First-principles data

rev-vdW-DF2 gives the band of the rock of CH3 bonded to N (mixed with the rock of CH3 bonded to C; the higher in wavenumber of 2 such; 2 modes per cell) at the reacting site before the step (O)2Hf(NEtMe)2* + H2O → (O)2Hf(NEtMe)(OH)* + HNEtMe (earlier: Hf(NEtMe)4 binds at O-H and loses NEtMe as HNEtMe, then the grafted group loses NEtMe as HNEtMe to another O-H) on a-SiO2 surface at a coverage of 4.1 OH/nm² (lateral cell size 1.5 nm²) (remark: such values missed their lab check in r2SCAN+rVV10; one small patch, and a learned potential made the glass) an ω_harm (intensity-weighted mean) of 1199 cm^-1.